First-principles data

rVV10 run on Bi2CN17 (P1), close pair (remark: doubtful: the cell isn't fully relaxed) finished: net spin magnetisation per cell = 2 μB, highest spin magnetic moment among all atomic sites = 0.437 μB, E_int of the pair (< 0 for attraction) = -1.609 eV
PET-OMat-S (machine-learned potential) run on LiScPdGe (F-43m) finished: B_0 = 100 GPa
r2SCAN+rVV10 run on SnPtO4 (C2/m) (remark: doubtful) finished: CBM effective mass = 2.02 mₑ
HSE run on Ca2CuO3 (Immm), Br substituting for O (next to 1 Cu), 1 in 15 finished: density of states N(E) averaged over approximately E_F ± 0.4 eV = 0.128 states/eV per atom
HSE run on Gd3AlO6 (Cmc21), neutral Cu interstitial, 40-atom cell (remark: doubtful: the run may have ended in a false, metastable or unconverged electronic or spin state) finished: net spin magnetisation per cell = 83 μB
DFT-LDA run on Ti5In2Sb (#139), neutral antimony-site vacancy (VSb), simulation box of 32 atoms finished: density of states N(E) averaged over approximately E_F ± 0.4 eV = 1.099 states/eV per atom
GGA-PBEsol run on Ga3Al5P4As4 (#160), neutral phosphorus-site vacancy (VP) (site 3 of 4), simulation box of 48 atoms (remark: doubtful) finished: net spin magnetisation per cell = 0.375 μB, highest spin magnetic moment among all atomic sites = 0.034 μB
AM05 run on Mg14YSn (#187), neutral magnesium-site vacancy (VMg) (next to 10 Mg and 2 Sn), 32-atom simulation cell, with respect to the elemental phases (remark: doubtful: it includes the strain energy of another functional's geometry) finished: formation energy = 0.9 eV